First-principles data

| Compound | Space group | Case | Theory | Remark | Result |
|---|---|---|---|---|---|
| the gas-phase abstraction YCl3 + CH3 → YCl2 + CH3Cl | - | - | PBE0-D3(BJ)//ωB97X-D3(BJ) | the same calculation in ωB97M-V missed its lab check on activation energies; the saddle lies below the separated products | enthalpy of activation at 298 K (doublet pathway, from separated reactants) 111.1 kJ/mol |
| bare GaN(10-10) | - | C atom (bonded to 3 H and In; C-In 2.24 Å; one of 2 alike) of intact adsorbed InMe3, coverage 1.01 per nm² | r2SCAN ΔSCF on r2SCAN+rVV10 geometries | not checked against measurements; at best metastable, as a reacted form is lower | C 1s core-electron binding energy shift (ΔCEBE) from C attached to 3 H and one In in gaseous Me3In -1.19 eV; initial-state C 1s chemical shift relative to C bonded to 3 H and In in gaseous trimethylindium (InMe3) 0.54 eV; relaxation contribution to the C 1s BE shift relative to C bonded to 3 H and In in the free InMe3 molecule -1.73 eV |
| amorphous In-Ga oxide (In:Ga = 1:1) | - | O atom (of a hydroxyl; neighbours In at 2.22 Å (which has 5 O), In at 2.23 Å (5 O), In at 2.23 Å (6 O); H at 1.019 Å; 1.02 Å from the defect) at interstitial H (charge +1; as a hydroxyl; nearest metals Ga at 2.4 Å, In at 2.6 Å, In at 2.6 Å, In at 2.7 Å and In at 2.9 Å) | LAK with a full core hole on r2SCAN geometries | such values missed their lab check; a learned potential made the glass | O K-edge XAS onset shift vs. the same atom in the defect-free structure 2.00 eV; shift in the center of gravity of the O K-edge absorption relative to the same atom without the defect 1.26 eV |
| amorphous In-Ga-Zn oxide (In:Ga:Zn = 3:1:1) | - | O atom (bonded to 3 In and 1 Zn; 2.53 Å from the defect) at an O vacancy holding one H (charge +1; as H on metal; the missing O was bonded to 4 In; nearest metals In at 2.1 Å, In at 2.3 Å, In at 2.3 Å, In at 2.5 Å and In at 3.1 Å) | HSE06 on r2SCAN geometries | such values missed their lab check; a learned potential made the glass; the sign means little, as η is near 1 | oxygen-17 quadrupolar coupling C_Q -1.61 MHz |
| (0001) LaF3 surface | - | reaction La(tfac)* + 2 F* → La vacancy + LaF2(tfac)(g) (tfac = trifluoroacetylacetonate) at a top La atom (originally bonded to 9 F), A = 1.33 nm² per surface cell | rev-vdW-DF2//r2SCAN+rVV10 | not checked against measurements | desorption energy (E_des) of the etch product 5.04 eV |
| an S vacancy with added H near the interface of h-BN on monolayer MoS2 | - | 1.5 Å into the monolayer MoS2 from interface 1 | r2SCAN+rVV10 | one site in one model; includes a wider rearrangement of the stack; a broken-symmetry spin state; not checked against measurements | binding energy (positive if bound) relative to interstitial H 0.5 Å into the h-BN (Fermi level at the CBM of monolayer MoS2) 1.82 eV |
| hydroxylated α-cristobalite SiO2(101) (single silanols, 4.9 OH/nm²) | - | C atom (in C2H5Cl3W; bonded to 3 H and C) of the adsorbed product of the step O-WCl4* + BEt3 → O-WEtCl3* + BEt2Cl (earlier: WCl5 binds at O-H and loses Cl as HCl), adsorbed at an areal density of 0.61/nm² | HSE06 ΔSCF on r2SCAN+rVV10 geometries | its lab check passed, but had no case like this; the product may have lower forms | C 1s core-level binding energy (CLBE, from the surface's pre-adsorption vacuum level, aligned to one measured peak) 290.29 eV |
| θ-Al2O3 | C2/m | F on O's site next to interstitial H, charge +1, spin 1/2, on the O site with 3 Al at a mean 1.83 Å, about C1 symmetry, nucleus: F with 3 Al at 1.86 to 2.13 Å, part of the defect, 2.19 Å from the atom with the most spin | HSE06 | this charge is never the stable one | N↑ − N↓ in the atom's Voronoi cell 0.029 electrons; net s-electron spin within the atom's projector augmented-wave sphere 0.004 electrons; integrated p spin density inside the atomic PAW sphere 0.018 electrons |